Task: estimate the r2SCAN+rVV10 result for CuF₆Li (R3̄, no. 148).
Answer: ΔH_f -1.6 eV atom⁻¹

Task: estimate the HSE06 result for CsSi (P4̄3n, no. 218).
Answer: calculated minimum direct band gap 2.20 eV and calculated band gap including spin-orbit coupling 2.20 eV

Task: estimate the r2SCAN result for As₅Ca₂S₂Sc₅ (I4/mmm, no. 139).
Answer: ΔH_f -1.8 eV atom⁻¹

Q: What does r2SCAN give for Al₂Ba₂In₂O₃Sc₆Y₂ (I4/mmm, no. 139)?
A: The average volume per atom is 22 A^3/atom.